Pnma Ni2Si(100) on R-3m NaInS2(10-11) by r2SCAN+rVV10 with HSE06 band edges (remark: this method failed a lab check: a barrier's change between two metals on one substrate) → Schottky barrier height for electrons 0.84 eV, Schottky barrier height for holes 1.96 eV
Hf<sub>2</sub>Ni contact on ZnO(10-10) by r2SCAN with HSE06 band edges (remark: this method failed its lab check) → Schottky barrier height for electrons -0.47 eV, Schottky barrier height for holes 2.96 eV
NbPd<sub>3</sub>(112)/AlN(11-20) by r2SCAN+rVV10 with HSE06 band edges (remark: this method failed a lab check: a barrier's change between two metals on one substrate) → Schottky barrier height for electrons 2.84 eV, Schottky barrier height for holes 2.80 eV
YCu<sub>2</sub> contact on BAs(110) by r2SCAN with HSE06 band edges (remark: this method failed its lab check) → Schottky barrier height for electrons 1.53 eV, Schottky barrier height for holes 0.23 eV
PtSb contact on SiGe(110) by r2SCAN with HSE06 band edges (remark: this method failed its lab check) → Schottky barrier height for electrons 0.83 eV, Schottky barrier height for holes 0.21 eV
amorphous B<sub>0.6</sub>Be<sub>0.4</sub>O<sub>1.3</sub>/4H-SiC stack by r2SCAN with hybrid band edges (remark: a learned potential made the glass; this method failed a lab check: barrier for electrons) → conduction-band offset ΔE<sub>c</sub> (barrier for electrons) 2.271 eV
Zr<sub>3</sub>Al<sub>3</sub>C<sub>5</sub>(0001)/CaNb<sub>2</sub>O<sub>6</sub>(100) by r2SCAN+rVV10 with HSE06 band edges (remark: this method failed a lab check: a barrier's change between two metals on one substrate) → Schottky barrier height for electrons 0.92 eV, Schottky barrier height for holes 4.37 eV
Sn contact on α-Ga<sub>2</sub>O<sub>3</sub>(0001) by r2SCAN with HSE06 band edges (remark: this method failed its lab check) → Schottky barrier height for electrons 1.36 eV, Schottky barrier height for holes 3.27 eV
FeAl<sub>6</sub>(100)/YF<sub>3</sub>(010) by r2SCAN+rVV10 with HSE06 band edges (remark: this method failed a lab check: a barrier's change between two metals on one substrate) → Schottky barrier height for electrons 2.39 eV, Schottky barrier height for holes 7.92 eV
VRh<sub>3</sub> contact on AlN(10-10) by r2SCAN with HSE06 band edges (remark: this method failed its lab check) → Schottky barrier height for electrons 2.99 eV, Schottky barrier height for holes 2.62 eV
substitutional Ni on the Ti site at the Ti<sub>3</sub>SiC<sub>2</sub>(0001)/4H-SiC(0001) interface, 3.05×10¹⁴ atoms/cm² by r²SCAN (remark: the cell has a built-in field; an idealized interface; this method failed its lab check on Si and Ge) → n-type Schottky barrier height 0.95 eV, Schottky barrier height to p-type material, φ<sub>Bp</sub> 1.65 eV
Pnma IrSi(011) on P-421m AgYTe2(101) by r2SCAN+rVV10 with HSE06 band edges (remark: this method failed a lab check: a barrier's change between two metals on one substrate) → Schottky barrier height for electrons 0.92 eV, Schottky barrier height for holes 0.52 eV
Ni<sub>2</sub>Ge contact on c-BN(110) by r2SCAN with HSE06 band edges (remark: this method failed its lab check) → Schottky barrier height for electrons 2.75 eV, Schottky barrier height for holes 3.03 eV
Rh(111) deposited on ZnO(10−10) by r2SCAN+rVV10 with HSE06 band edges → Schottky barrier height for electrons 0.46 eV
TaSi<sub>2</sub> contact on Si(110), with Se segregated at the interface by r2SCAN with HSE06 band edges (remark: this method failed its lab check) → Schottky barrier height for electrons 0.24 eV, Schottky barrier height for holes 0.88 eV
LaSn<sub>3</sub> contact on diamond(110) by r2SCAN with HSE06 band edges (remark: this method failed its lab check) → Schottky barrier height for electrons 3.95 eV, Schottky barrier height for holes 1.35 eV
amorphous Si<sub>0.7</sub>Hf<sub>0.3</sub>O<sub>1.71</sub>N<sub>0.19</sub>/GaN stack by r2SCAN with hybrid band edges (remark: a learned potential made the glass; this method failed a lab check: barrier for electrons) → conduction-band offset ΔE<sub>c</sub> (barrier for electrons) 3.323 eV
Nb<sub>3</sub>In contact on O-terminated diamond(110) by r2SCAN with HSE06 band edges (remark: this method failed its lab check) → Schottky barrier height for electrons 3.61 eV, Schottky barrier height for holes 1.68 eV
ZrSi2 on ZnO(10-10) by r2SCAN with HSE06 band edges (remark: this method failed its lab check) → Schottky barrier height for electrons -0.37 eV, Schottky barrier height for holes 2.87 eV
ZrSi<sub>2</sub> contact on Si(001), with Zn segregated at the interface by r2SCAN with HSE06 band edges (remark: this method failed its lab check) → Schottky barrier height for electrons 0.59 eV, Schottky barrier height for holes 0.53 eV
TaN(11-20) [P-6m2]/Ca<sub>2</sub>GeO<sub>4</sub>(010) by r2SCAN+rVV10 with HSE06 band edges (remark: this method failed a lab check: a barrier's change between two metals on one substrate) → Schottky barrier height for electrons 0.94 eV, Schottky barrier height for holes 4.51 eV
Li(110) deposited on MgSiN<sub>2</sub>(100) by r2SCAN+rVV10 with HSE06 band edges → Schottky barrier height for electrons 2.84 eV
Td-WTe<sub>2</sub>/1L WSSe (S side down) contact by r2SCAN+rVV10 with HSE06 band edges (remark: this method failed a lab check: a barrier's change between two contacts, against spectra) → Schottky barrier height for electrons 0.57 eV, Schottky barrier height for holes 1.36 eV
hydrogen at an interfacial interstitial position in the WSi<sub>2</sub>(110)/Si(111) contact, 1.95×10¹⁴ atoms/cm² by r²SCAN (remark: another sort of site lies lower; a nearly equal site gives another shift; a lone dopant may differ; an idealized interface; this method failed its lab check) → n-type Schottky barrier height 0.14 eV, Schottky barrier height to p-type material, φ<sub>Bp</sub> 0.64 eV